Simulation summary

MoO2(acac)2 adsorbed on Mo(111), acac: acetylacetonate | rev-vdW-DF2 (remark: this method missed its lab check on binding energies; some starts fell apart, so it may be short-lived) | adsorption free energy in the harmonic approximation at 200 °C and 10 Pa -5.22 eV | adsorption free energy in the harmonic approximation at 300 °C and 10 Pa -4.84 eV | adsorption free energy in the harmonic approximation at 400 °C and 10 Pa -4.47 eV